Computed values

- monoclinic HfO₂ (P2₁/c), pair made of hafnium-site niobium and hafnium-site silicon, charge 0, spin 1/2, about C1 symmetry, nucleus: Hf with 7 O at 2.05 to 2.25 Å, 3.42 Å from the atom with the most spin: DD-PBE0 on HSE06 geometries net spin within the atom's Voronoi cell 0.006 electrons